Relaxed structures from a DFT study of As on Ga's site near the interface of HfO2 on GaAs(110)

They can include metastable forms and reference structures, such as a clean host or a free molecule. Learned potentials proposed many of the starting structures, and made any amorphous part.

A periodic cell (As97Ga95H8Hf78O156, charge +2), relaxed in HSE06:
434
Lattice="11.3358 12.0234 0 -11.3358 12.0234 0 -0.0142 0.5917 27.5038" pbc="T T T"
As 7.042 12.125 0
Ga -3.135 14.296 0.092
Ga 8.199 14.286 0.087
As -10.08 12.124 0.303
As 1.262 12.134 0.301
As -4.443 16.398 0.287
As 6.895 16.388 0.28
As 1.351 4.023 0.445
Ga -2.65 10.367 0.447
Ga -8.489 14.049 0.436
Ga 2.844 14.077 0.435
As 1.335 16.057 0.438
Ga 8.696 10.365 0.469
Ga -2.837 6.151 0.609
As -3.999 8.307 0.646
As 7.333 8.309 0.649
Ga -8.675 10.146 0.566
Ga 2.659 10.155 0.572
Ga -2.828 18.179 0.627
As 1.294 20.098 0.721
Ga 2.633 6.017 0.802
As 1.301 8.076 0.757
Ga 2.631 18.049 0.79
As -1.524 2.161 2.18
Ga -5.474 12.196 2.195
Ga 5.859 12.214 2.203
As -1.522 14.203 2.183
Ga 0.024 0.218 2.396
Ga -0.021 4.055 2.44
As -7.023 10.242 2.37
As 4.313 10.235 2.375
Ga 0.022 12.27 2.382
As -7.017 14.131 2.419
As 4.316 14.147 2.419
Ga -5.667 16.192 2.416
Ga 5.675 16.206 2.408
As -1.382 6.111 2.547
As 4.325 6.216 2.51
Ga -5.645 8.236 2.483
Ga 5.718 8.241 2.51
As -1.379 10.265 2.534
Ga -0.021 16.109 2.452
As 4.322 18.228 2.502
As -1.374 22.267 2.548
As -1.377 18.158 2.559
Ga -0.149 8.195 2.665
Ga -0.078 20.22 2.698
Ga -2.805 14.179 4.292
Ga 8.532 14.181 4.291
As 1.48 4.125 4.389
Ga -8.463 10.234 4.397
Ga 2.904 10.301 4.415
As -9.901 12.23 4.425
As -4.241 12.192 4.362
As 7.095 12.197 4.35
As 1.442 12.259 4.41
Ga -8.39 14.152 4.441
Ga 2.942 14.21 4.441
As -4.243 16.169 4.419
As 1.468 16.181 4.405
As 7.094 16.173 4.433
Ga 2.889 6.123 4.504
Ga -2.877 6.174 4.455
As -4.247 8.195 4.495
As 1.468 8.202 4.523
As 7.125 8.197 4.497
Ga -2.854 10.197 4.451
Ga 8.516 10.225 4.505
Ga -2.845 18.173 4.505
Ga 2.86 18.214 4.483
As 1.472 20.233 4.554
As -1.407 2.196 6.337
As -1.406 14.194 6.337
Ga 0.104 4.131 6.396
As -7.083 10.209 6.431
As 4.287 10.214 6.423
Ga -5.638 12.183 6.376
Ga 5.717 12.218 6.371
Ga -5.624 16.17 6.446
Ga 0.045 16.195 6.399
Ga 5.689 16.204 6.449
Ga 0.038 0.193 6.455
As -1.394 6.158 6.473
As 4.313 6.178 6.481
Ga -5.678 8.204 6.48
As 0.029 8.192 6.52
Ga 5.707 8.205 6.477
As -1.39 10.219 6.495
Ga 0.091 12.253 6.453
As -7.047 14.182 6.478
As 4.286 14.199 6.477
As -1.388 18.199 6.466
As 4.278 18.207 6.487
Ga 0.029 20.217 6.532
As -1.379 22.23 6.489
As 1.473 4.164 8.401
Ga 2.872 10.279 8.418
As -4.195 12.181 8.356
As 7.127 12.189 8.367
Ga -2.804 14.209 8.364
Ga 8.53 14.207 8.364
As 1.465 16.22 8.387
As 7.109 16.209 8.443
Ga 2.903 6.132 8.472
Ga -2.843 6.214 8.522
As -4.257 8.208 8.481
As 1.475 8.189 8.517
As 7.114 8.208 8.473
Ga -8.495 10.209 8.454
Ga 8.563 10.194 8.505
As -9.923 12.201 8.496
As 1.419 12.231 8.507
Ga -8.464 14.16 8.481
Ga 2.868 14.216 8.48
As -4.233 16.204 8.454
Ga -2.809 18.21 8.464
Ga 2.873 18.222 8.505
As 1.451 20.21 8.518
Ga -2.803 10.165 8.568
As -1.353 2.201 10.339
Ga -5.641 12.179 10.35
Ga 5.679 12.197 10.339
As -1.352 14.242 10.339
Ga 0.073 4.184 10.387
Ga 5.665 8.241 10.45
Ga -5.704 16.201 10.439
Ga 0.074 16.237 10.377
Ga 5.642 16.216 10.45
As -1.399 6.16 10.474
As 4.259 6.226 10.515
Ga -5.699 8.24 10.482
As -7.135 10.226 10.477
As -1.332 10.181 10.534
As 4.193 10.211 10.466
As -7.078 14.172 10.488
As 4.254 14.19 10.488
As -1.398 18.204 10.458
As 4.262 18.236 10.53
Ga 0.061 20.171 10.541
As -1.333 22.188 10.515
Ga 0.007 8.146 10.564
Ga 0.03 12.233 10.569
Ga 0.032 24.228 10.557
As -4.044 12.196 12.21
As 7.281 12.185 12.201
As 1.539 4.168 12.334
Ga -2.84 14.319 12.255
Ga 8.495 14.304 12.254
As 1.532 16.203 12.336
Ga -2.959 6.218 12.383
As -4.314 16.232 12.439
As 7.031 16.22 12.446
Ga -2.948 18.245 12.361
As -4.306 8.239 12.466
As 7.028 8.238 12.454
Ga -2.769 10.131 12.53
Ga 8.576 10.126 12.503
Ga -8.598 10.213 12.509
Ga 2.734 10.222 12.502
As 1.463 8.12 12.555
Ga -8.417 14.145 12.591
Ga 2.917 14.169 12.592
As 1.457 20.143 12.577
Ga 2.975 6.144 12.652
As -9.97 12.235 12.652
As 1.37 12.246 12.652
Ga 2.975 18.175 12.666
Ga -5.651 12.108 13.938
Ga 5.681 12.109 13.935
As -1.317 2.348 14.195
Ga 0 4.499 14.154
As -1.319 14.382 14.197
Ga -0.004 16.538 14.155
As -1.654 6.245 14.408
Ga -0.156 8.203 14.421
As -7.167 10.241 14.411
As 4.163 10.238 14.403
As -1.665 18.276 14.407
Ga -0.157 20.229 14.427
Ga -5.688 8.254 14.523
Ga 5.646 8.252 14.506
Ga -5.646 16.192 14.536
Ga 5.694 16.19 14.542
Ga 11.12 12.24 14.641
Ga -0.216 12.252 14.64
As -6.983 14.09 14.564
As 4.352 14.091 14.565
As 4.292 6.195 14.742
As -1.529 10.205 14.681
As -1.544 22.227 14.679
As 4.303 18.215 14.757
H -2.364 14.443 15.291
H 8.976 14.448 15.289
O 1.162 5.069 15.427
O 1.159 17.098 15.432
O -4.855 11.694 15.602
O 6.468 11.69 15.603
H -4.719 8.474 15.731
H 6.608 8.468 15.719
O -4.326 16.163 15.963
O 7.018 16.159 15.964
O 0.402 8.034 16.307
O 0.397 20.058 16.316
O 0.078 0.747 16.514
O 0.078 12.772 16.512
Hf 4.365 11.949 16.623
Hf -6.969 11.951 16.625
Hf -3.01 5.628 16.742
Hf -3.017 17.653 16.739
Hf 1.569 6.269 16.828
Hf 1.564 18.295 16.834
O -2.674 7.896 17.212
O -2.682 19.924 17.213
O -2.281 3.829 17.312
Hf -1.1 9.072 17.34
O -2.289 15.852 17.311
Hf -1.106 21.098 17.337
O -4.806 6.309 17.44
Hf -4.107 11.625 17.39
Hf 7.227 11.626 17.388
O -4.813 18.337 17.438
O -8.603 10.78 17.484
O 2.731 10.778 17.483
O -8.261 13.24 17.466
O -5.481 13.232 17.47
O 3.075 13.238 17.466
O 5.853 13.231 17.47
O 3.236 7.503 17.634
Hf -4.416 14.903 17.629
Hf 6.919 14.902 17.628
O 3.235 19.529 17.633
Hf -0.952 2.347 17.654
O 2.892 4.933 17.705
O -2.807 13.347 17.697
O 8.526 13.347 17.692
Hf -0.954 14.374 17.657
O 2.889 16.959 17.709
O -5.97 10.531 17.775
O 5.363 10.529 17.775
O -2.364 10.664 17.81
O 8.971 10.668 17.813
O -6.246 15.822 17.87
O 5.089 15.821 17.863
O 0.236 5.563 18.049
Hf 4.634 5.954 18.025
Hf 4.635 17.979 18.015
Hf -10.041 12.219 18.063
Hf 1.295 12.22 18.062
O 0.232 17.583 18.053
O 1.077 2.48 18.211
O 1.077 14.502 18.21
Hf -8.133 15.063 18.39
Hf 3.202 15.064 18.388
Hf -7.638 9.316 18.477
Hf 3.697 9.316 18.478
O -2.617 5.965 18.743
O 0.051 10.44 18.68
O -2.622 17.989 18.74
O 0.052 22.465 18.678
Hf -3.915 7.58 18.93
Hf -3.918 19.604 18.93
O -0.524 0.956 19.133
O -0.705 7.956 19.061
O -0.522 12.977 19.131
O -0.71 19.982 19.059
O -6.061 7.766 19.232
O 5.272 7.766 19.238
O -4.078 11.799 19.491
O 7.255 11.8 19.49
Hf -0.788 5.944 19.646
Hf -2.007 11.711 19.596
Hf 9.327 11.713 19.598
Hf -0.793 17.973 19.645
O -0.919 3.479 19.678
O -4.185 15.253 19.667
O 7.152 15.254 19.664
O -0.923 15.497 19.675
O 2.148 9.093 19.868
O -3.661 9.284 19.88
O 7.673 9.285 19.88
O 2.149 21.118 19.865
O -9.403 12.72 19.988
O 1.932 12.718 19.988
O -7.003 14.183 20.05
O 4.332 14.181 20.048
O -6.434 17.267 19.995
O 4.904 17.267 19.989
O 2.244 3.77 20.053
O 2.243 15.789 20.052
O -7.131 10.374 20.218
O 4.203 10.371 20.219
Hf 0.717 2.426 20.44
Hf 0.158 9.175 20.378
Hf 0.717 14.447 20.438
Hf 0.158 21.199 20.375
Hf -5.06 10.492 20.649
Hf 6.274 10.492 20.649
O -4.092 6.828 20.826
O -4.092 18.852 20.828
Hf -2.563 3.405 20.931
Hf -2.563 15.426 20.932
O -2.397 13.286 20.977
O 8.938 13.288 20.978
Hf -5.814 15.489 20.973
Hf 5.521 15.49 20.969
O 0.664 18.409 21.048
O 0.664 6.384 21.054
O -1.217 10.614 21.087
O -1.217 22.637 21.085
O -1.937 5.296 21.229
Hf -7.845 12.623 21.246
Hf 3.489 12.625 21.246
O -1.937 17.317 21.227
Hf 5.256 6.819 21.258
Hf 5.255 18.842 21.253
O 3.285 7.078 21.459
O 3.285 19.101 21.453
Hf 2.267 5.169 21.57
O -5.913 12.117 21.614
O 5.421 12.117 21.613
Hf 2.265 17.194 21.564
O -1.283 8.058 21.686
Hf -8.219 9.173 21.742
Hf 3.117 9.174 21.743
O -1.285 20.08 21.683
O -6.053 8.838 21.881
O 5.281 8.839 21.887
O 0.161 1.295 22.089
O 0.905 3.696 22.125
O 0.16 13.318 22.09
O 0.899 15.722 22.12
O -4.122 16.361 22.119
O 7.211 16.361 22.116
O 1.136 8.927 22.235
O 4.1 16.299 22.249
O 1.136 20.95 22.23
O -3.812 10.854 22.346
O 7.52 10.85 22.346
O -7.234 16.299 22.255
Hf -3.167 6.265 22.579
O -8.279 11.069 22.566
O 3.058 11.069 22.569
O -8.444 13.89 22.601
O 2.887 13.893 22.599
Hf -3.166 18.287 22.579
Hf -2.144 9.585 22.741
O -5.409 14.347 22.72
O 5.925 14.346 22.717
Hf -2.143 21.608 22.74
O -2.027 2.999 22.858
Hf -1.67 12.931 22.87
Hf 9.667 12.934 22.871
O -2.025 15.019 22.858
Hf 0.194 7.252 23.059
Hf 0.194 19.277 23.056
O -5.468 6.516 23.177
O -5.465 18.541 23.181
O -3.594 8.271 23.334
O -3.592 20.294 23.338
O 1.773 5.905 23.388
Hf -5.079 12.277 23.406
Hf 6.256 12.275 23.405
O 1.773 17.926 23.381
O -1.354 6.065 23.62
O -1.354 18.088 23.619
Hf 0.959 2.406 23.747
Hf 0.953 14.439 23.745
O -1.305 11.149 23.8
O -1.31 23.175 23.798
Hf -5.531 8.658 23.91
Hf 5.811 8.658 23.912
O -7.806 8.846 23.948
O 3.526 8.85 23.953
O -3.428 13.166 24.048
O 7.906 13.167 24.045
Hf -7.115 15.064 23.971
Hf 4.217 15.064 23.965
Hf -3.75 15.209 24.006
Hf 7.582 15.209 24.002
O -1.089 8.605 24.188
O -1.085 20.63 24.181
O -5.798 10.609 24.308
O 5.537 10.609 24.311
O -3.532 5.321 24.475
O -6.744 12.978 24.492
O 4.59 12.977 24.489
O -3.529 17.346 24.478
O -0.616 1.45 24.615
Hf -7.916 11.379 24.556
Hf 3.423 11.377 24.558
O -0.616 13.472 24.616
O -9.619 12.431 24.673
O 1.718 12.422 24.677
O 2.422 3.221 24.848
O 3.999 5.049 24.792
O 2.421 15.242 24.846
O 3.997 17.069 24.782
O 0.181 4.237 24.91
O 0.179 16.259 24.901
O -5.421 15.569 25.02
O 5.912 15.568 25.018
O 0.881 7.284 25.179
Hf -5.526 17.714 25.185
Hf 5.806 17.713 25.18
O 0.878 19.305 25.169
Hf 2.025 5.253 25.287
Hf 2.025 17.278 25.282
O 0.952 21.894 25.343
Hf -1.53 5.088 25.368
O 0.953 9.864 25.366
Hf -0.035 11.671 25.393
Hf -1.527 17.117 25.37
Hf -0.036 23.692 25.393
O -5.642 7.627 25.559
O 5.683 7.628 25.56
Hf 2.553 8.539 25.667
Hf 2.545 20.563 25.665
O -2.531 3.376 25.788
O -2.528 15.405 25.793
Hf -0.603 8.571 26.079
Hf -0.605 20.596 26.079
O -7.924 10.312 26.313
O 3.409 10.311 26.325
O 3.102 6.776 26.438
O 3.106 18.795 26.42
O -1.598 6.775 26.572
O -1.332 10.429 26.602
O -1.602 18.804 26.571
O -1.332 22.453 26.6
H -7.433 14.625 26.796
H 3.901 14.634 26.797
H -4.913 8.827 26.955
H 6.412 8.835 26.963
As -4.305 12.727 27.498

A periodic cell (As97Ga95H8Hf78O156, charge +1, net moment 1 μB), relaxed in HSE06:
434
Lattice="11.3358 12.0234 0 -11.3358 12.0234 0 -0.0142 0.5917 27.5038" pbc="T T T"
Ga -3.129 14.294 0.099
Ga 8.209 14.291 0.097
As -10.084 12.126 0.303
As 1.25 12.128 0.3
As -4.438 16.396 0.285
As 6.899 16.392 0.281
As 1.334 4.032 0.439
Ga -8.5 14.06 0.434
Ga 2.831 14.069 0.431
As 1.328 16.059 0.435
Ga -2.646 10.369 0.461
Ga 8.697 10.368 0.472
Ga -2.832 6.157 0.621
As -4 8.311 0.648
As 7.335 8.312 0.649
Ga -8.676 10.149 0.569
Ga 2.657 10.153 0.572
Ga -2.829 18.182 0.629
As 1.292 8.076 0.737
As 1.291 20.1 0.72
Ga 2.628 6.021 0.799
Ga 2.628 18.049 0.793
As -1.522 2.168 2.187
Ga -5.486 12.207 2.193
Ga 5.858 12.215 2.195
As -1.523 14.202 2.188
Ga 0.021 0.223 2.4
As -7.024 10.243 2.369
As 4.32 10.244 2.364
Ga 0.018 12.262 2.391
As -7.032 14.139 2.416
As 4.3 14.139 2.411
Ga -5.671 16.193 2.411
Ga 5.655 16.193 2.399
Ga -0.025 4.07 2.451
As 4.324 6.21 2.503
Ga -5.641 8.238 2.493
Ga 5.709 8.24 2.506
As -1.379 10.258 2.544
Ga -0.024 16.109 2.456
As 4.321 18.23 2.499
As -1.384 6.124 2.56
As -1.38 18.16 2.562
As -1.375 22.27 2.551
Ga -0.117 8.198 2.687
Ga -0.08 20.221 2.701
As 7.087 12.194 4.347
Ga -2.812 14.181 4.297
Ga 8.523 14.178 4.296
As 1.47 4.142 4.401
Ga -8.463 10.239 4.399
Ga 2.906 10.292 4.402
As -9.902 12.234 4.426
As -4.256 12.199 4.351
As 1.438 12.254 4.416
Ga -8.404 14.17 4.444
Ga 2.931 14.201 4.441
As -4.251 16.171 4.419
As 1.467 16.183 4.406
As 7.067 16.157 4.415
Ga -2.895 6.143 4.468
Ga 2.881 6.15 4.496
As -4.239 8.193 4.496
As 1.512 8.223 4.504
As 7.115 8.196 4.496
Ga -2.857 10.215 4.47
Ga 8.507 10.222 4.505
Ga -2.854 18.175 4.505
Ga 2.861 18.214 4.483
As 1.473 20.235 4.554
As -1.41 2.169 6.337
As -1.407 14.214 6.337
Ga 0.059 4.129 6.397
As -7.082 10.21 6.431
As 4.278 10.216 6.426
Ga -5.643 12.191 6.375
Ga 5.709 12.211 6.373
Ga -5.635 16.18 6.447
Ga 0.039 16.206 6.399
Ga 5.684 16.196 6.448
Ga 0.029 0.179 6.455
As -1.465 6.08 6.465
As 4.301 6.181 6.485
Ga -5.67 8.205 6.479
As 0.021 8.186 6.53
Ga 5.694 8.206 6.478
As -1.418 10.272 6.487
Ga 0.063 12.256 6.453
As -7.055 14.189 6.478
As 4.278 14.194 6.477
As -1.393 18.206 6.466
As 4.279 18.208 6.486
Ga 0.026 20.216 6.532
As -1.385 22.22 6.489
As 1.465 4.18 8.39
Ga 2.876 10.267 8.44
As -4.211 12.187 8.364
As 7.124 12.187 8.37
Ga -2.81 14.208 8.36
Ga 8.524 14.206 8.362
As 1.464 16.219 8.386
Ga -2.853 6.184 8.502
Ga 2.899 6.155 8.492
As -4.246 8.205 8.476
As 7.107 8.207 8.476
Ga -8.496 10.213 8.452
Ga -2.801 10.181 8.541
Ga 8.556 10.191 8.506
As -9.924 12.204 8.494
As 1.416 12.223 8.501
Ga -8.478 14.177 8.478
Ga 2.858 14.205 8.479
As -4.237 16.204 8.456
As 7.085 16.195 8.457
Ga -2.816 18.211 8.465
Ga 2.873 18.22 8.504
As 1.451 20.211 8.516
As 1.516 8.201 8.566
As -1.353 2.206 10.338
Ga -5.653 12.189 10.349
As -1.353 14.238 10.337
Ga 0.071 4.195 10.379
Ga 5.687 12.2 10.35
Ga -5.699 16.199 10.446
Ga 0.072 16.232 10.374
As -1.399 6.17 10.461
As 4.269 6.215 10.527
Ga -5.69 8.24 10.47
Ga 5.659 8.24 10.456
As -7.134 10.224 10.475
As -1.333 10.173 10.523
As 4.209 10.225 10.479
As -7.088 14.178 10.489
As 4.243 14.181 10.493
Ga 5.628 16.203 10.455
As -1.399 18.203 10.457
As 4.264 18.237 10.529
Ga 0.06 20.171 10.538
As -1.333 22.188 10.514
Ga 0.034 8.147 10.556
Ga 0.028 12.223 10.56
Ga 0.029 24.232 10.552
As -4.046 12.192 12.207
As 7.291 12.191 12.209
As 1.534 4.172 12.335
Ga -2.836 14.311 12.255
Ga 8.501 14.31 12.256
As 1.531 16.201 12.336
Ga -2.952 6.219 12.371
As -4.305 16.225 12.444
As 7.031 16.222 12.446
Ga -2.946 18.243 12.362
As -4.306 8.237 12.463
As 7.03 8.237 12.458
Ga -2.765 10.127 12.515
Ga 8.578 10.126 12.503
Ga -8.596 10.213 12.504
Ga 2.738 10.218 12.502
As 1.461 8.119 12.57
As -9.969 12.235 12.649
Ga -8.422 14.152 12.59
Ga 2.911 14.16 12.594
As 1.458 20.143 12.576
Ga 2.976 6.145 12.656
As 1.366 12.239 12.652
Ga 2.976 18.174 12.661
Ga -5.65 12.106 13.935
Ga 5.684 12.108 13.935
As -1.312 2.349 14.201
Ga -0.001 4.504 14.155
As -1.315 14.375 14.201
Ga -0.004 16.533 14.155
As -1.658 6.247 14.409
Ga -0.154 8.203 14.426
As -7.169 10.239 14.411
As 4.165 10.239 14.408
As -1.663 18.273 14.409
Ga -0.154 20.227 14.425
Ga -5.686 8.253 14.519
Ga 5.65 8.252 14.509
Ga -5.641 16.188 14.535
Ga 5.696 16.19 14.538
Ga -0.214 12.243 14.638
Ga 11.125 12.239 14.636
As -6.983 14.088 14.564
As 4.352 14.089 14.565
As -1.536 10.202 14.682
As -1.54 22.226 14.681
As 4.299 6.191 14.75
As 4.301 18.214 14.757
H -2.361 14.438 15.294
H 8.979 14.44 15.296
O 1.161 5.069 15.433
O 1.157 17.089 15.437
O -4.857 11.694 15.604
O 6.473 11.692 15.605
H -4.724 8.473 15.733
H 6.609 8.47 15.726
O -4.321 16.159 15.965
O 7.017 16.159 15.966
O 0.402 8.033 16.316
O 0.4 20.055 16.318
O 0.08 0.745 16.515
O 0.079 12.768 16.515
Hf 4.367 11.95 16.621
Hf -6.969 11.951 16.621
Hf -3.01 5.626 16.74
Hf -3.013 17.649 16.738
Hf 1.569 6.27 16.83
Hf 1.566 18.293 16.831
O -2.676 7.899 17.214
O -2.679 19.924 17.214
O -2.28 3.828 17.313
Hf -1.102 9.074 17.337
O -2.283 15.851 17.312
Hf -1.103 21.098 17.335
O -4.805 6.309 17.44
Hf -4.109 11.622 17.39
Hf 7.227 11.623 17.39
O -4.808 18.334 17.439
O -8.602 10.779 17.483
O 2.733 10.778 17.483
O -8.259 13.239 17.467
O -5.48 13.23 17.472
O 3.077 13.238 17.467
O 5.855 13.23 17.472
O 3.237 7.504 17.634
Hf -4.415 14.901 17.63
Hf 6.921 14.901 17.63
O 3.236 19.528 17.635
Hf -0.95 2.345 17.651
O 2.892 4.934 17.709
O -2.806 13.345 17.7
O 8.529 13.345 17.697
Hf -0.951 14.37 17.652
O 2.891 16.958 17.71
O -5.97 10.53 17.774
O 5.365 10.529 17.775
O -2.364 10.665 17.814
O 8.972 10.666 17.815
O -6.245 15.821 17.867
O 5.091 15.82 17.865
Hf 4.636 5.954 18.019
Hf 4.636 17.979 18.015
O 0.238 5.562 18.055
Hf -10.039 12.218 18.063
Hf 1.297 12.218 18.062
O 0.238 17.585 18.057
O 1.078 2.48 18.21
O 1.078 14.502 18.21
Hf -8.131 15.063 18.389
Hf 3.204 15.063 18.388
Hf -7.637 9.316 18.477
Hf 3.699 9.316 18.477
O -2.617 5.964 18.742
O 0.054 10.44 18.678
O -2.619 17.988 18.741
O 0.054 22.465 18.678
Hf -3.915 7.578 18.929
Hf -3.916 19.602 18.929
O -0.521 0.956 19.133
O -0.707 7.957 19.061
O -0.521 12.978 19.133
O -0.708 19.982 19.06
O -6.061 7.765 19.233
O 5.274 7.764 19.235
O -4.08 11.799 19.492
O 7.256 11.799 19.492
Hf -0.789 5.947 19.647
Hf -2.008 11.715 19.597
Hf 9.328 11.715 19.597
Hf -0.791 17.973 19.646
O -0.919 3.478 19.678
O -4.183 15.254 19.667
O 7.153 15.254 19.666
O -0.92 15.499 19.677
O 2.149 9.093 19.866
O -3.662 9.283 19.881
O 7.673 9.283 19.88
O 2.15 21.118 19.865
O -9.402 12.72 19.988
O 1.934 12.718 19.988
O -7.001 14.182 20.049
O 4.335 14.181 20.049
O -6.431 17.266 19.992
O 4.906 17.267 19.99
O 2.246 3.767 20.053
O 2.246 15.789 20.053
O -7.129 10.372 20.218
O 4.206 10.37 20.218
Hf 0.718 2.426 20.438
Hf 0.159 9.176 20.376
Hf 0.718 14.448 20.438
Hf 0.159 21.2 20.375
Hf -5.059 10.491 20.651
Hf 6.276 10.491 20.65
O -4.091 6.827 20.826
O -4.091 18.851 20.828
Hf -2.562 3.405 20.932
Hf -2.561 15.427 20.932
O -2.398 13.287 20.977
O 8.938 13.288 20.977
Hf -5.812 15.49 20.974
Hf 5.523 15.49 20.972
O 0.665 18.409 21.05
O 0.665 6.384 21.052
O -1.217 10.614 21.085
O -1.217 22.638 21.085
O -1.937 5.297 21.229
Hf -7.845 12.625 21.246
Hf 3.49 12.626 21.247
O -1.937 17.319 21.229
Hf 5.257 6.817 21.256
Hf 5.256 18.841 21.254
O 3.286 7.077 21.456
O 3.286 19.101 21.453
Hf 2.267 5.17 21.569
O -5.914 12.116 21.615
O 5.421 12.115 21.614
Hf 2.266 17.194 21.566
O -1.283 8.058 21.684
Hf -8.218 9.173 21.742
Hf 3.118 9.173 21.743
O -1.284 20.081 21.683
O -6.053 8.837 21.883
O 5.282 8.837 21.885
O 0.162 1.295 22.088
O 0.903 3.698 22.122
O 0.161 13.318 22.088
O 0.9 15.722 22.119
O -4.121 16.361 22.119
O 7.213 16.361 22.118
O 1.137 8.926 22.232
O 1.137 20.95 22.23
O -3.812 10.854 22.346
O 7.522 10.852 22.346
O -7.233 16.301 22.253
O 4.102 16.3 22.251
Hf -3.167 6.265 22.581
O -8.28 11.069 22.565
O 3.056 11.069 22.566
O -8.444 13.893 22.599
O 2.889 13.894 22.598
Hf -3.166 18.288 22.581
Hf -2.144 9.584 22.741
O -5.409 14.346 22.718
O 5.925 14.346 22.717
Hf -2.143 21.608 22.741
O -2.025 2.997 22.857
Hf -1.669 12.93 22.869
Hf 9.667 12.932 22.87
O -2.024 15.019 22.857
Hf 0.195 7.253 23.059
Hf 0.195 19.277 23.059
O -5.466 6.516 23.178
O -5.465 18.54 23.18
O -3.595 8.272 23.334
O -3.594 20.295 23.337
O 1.775 5.904 23.386
Hf -5.08 12.277 23.407
Hf 6.256 12.276 23.406
O 1.775 17.926 23.383
O -1.354 6.065 23.62
O -1.354 18.089 23.62
Hf 0.956 2.41 23.746
Hf 0.953 14.438 23.745
O -1.308 11.15 23.799
O -1.31 23.175 23.799
Hf -5.532 8.656 23.912
Hf 5.807 8.656 23.913
O -7.807 8.848 23.949
O 3.527 8.849 23.951
O -3.428 13.166 24.046
O 7.907 13.166 24.045
Hf -7.114 15.064 23.97
Hf 4.22 15.064 23.968
Hf -3.746 15.209 24.009
Hf 7.588 15.209 24.007
O -1.087 8.606 24.184
O -1.085 20.63 24.181
O -5.798 10.609 24.307
O 5.537 10.609 24.309
O -3.53 5.323 24.477
O -6.745 12.978 24.491
O 4.589 12.977 24.489
O -3.529 17.347 24.479
O -0.616 1.45 24.613
Hf -7.918 11.378 24.556
Hf 3.42 11.376 24.557
O -0.617 13.472 24.613
O -9.618 12.433 24.672
O 1.718 12.428 24.674
O 2.422 3.222 24.844
O 4.001 5.046 24.792
O 2.421 15.244 24.843
O 4.001 17.067 24.787
O 0.181 4.236 24.903
O 0.18 16.259 24.899
O -5.419 15.567 25.019
O 5.915 15.566 25.018
O 0.878 7.284 25.172
Hf -5.524 17.711 25.19
Hf 5.81 17.711 25.187
O 0.878 19.306 25.168
Hf 2.026 5.254 25.287
Hf 2.026 17.278 25.285
O 0.952 21.896 25.341
Hf -1.526 5.092 25.372
O 0.951 9.869 25.351
Hf -0.034 11.671 25.395
Hf -1.525 17.117 25.373
Hf -0.035 23.694 25.396
O -5.644 7.626 25.559
O 5.686 7.626 25.56
Hf 2.546 8.54 25.669
Hf 2.544 20.564 25.669
O -2.525 3.379 25.787
O -2.525 15.404 25.79
Hf -0.606 8.573 26.081
Hf -0.606 20.598 26.082
O -7.924 10.315 26.313
O 3.408 10.313 26.319
O 3.102 6.774 26.429
O 3.105 18.796 26.42
O -1.6 6.78 26.571
O -1.332 10.43 26.599
O -1.601 18.807 26.57
O -1.331 22.454 26.599
H -7.444 14.633 26.793
H 3.888 14.632 26.79
H -4.913 8.839 26.956
H 6.418 8.844 26.96
As -4.303 12.728 27.499
As 7.037 12.725 27.499
